DFT results

Compound, Symmetry, Functional, V/N [Å^3/atom]
orthorhombic Ti4O3N2, "Immm, No. 71", DFT-r2SCAN, 10.5